First-principles data

According to PBEsol on HSE06 geometries, the Sr(Ga) defect in monoclinic Ga2O3 (charge +1, spin 1, on the Ga site with 6 O at a mean 2.00 Å, about Cs symmetry, nucleus: Ga with 6 O at 1.92 to 2.07 Å, 3.24 Å from the atom with the most spin, mean of 2 alike) (remark: a lower, rearranged state exists) has a nuclear quadrupole coupling constant (NQCC) of gallium-69 of 9.12 MHz and a spin-up minus spin-down electron count in the atom's Voronoi cell of -0.003 electrons.